Q: What does HSE06@PBE give for InGa2AlO6 (space group R3) (-4.5% uniaxial strain along [1-100])?
A: The theoretical Eg (direct) is 4.126 eV.